Computed values

| crystal | case | functional | remark | energy measured from that of the polar configuration [meV per 5-atom cell] |
|---|---|---|---|---|
| an α-In2Se3-type monolayer of Ga2Se3 | at -2% biaxial strain, in a form with sixfold metals and the middle anion centred (AbCaB), on the polar form's lattice | HSE06 on r2SCAN+rVV10 geometries | not checked against measurements | 420.28 |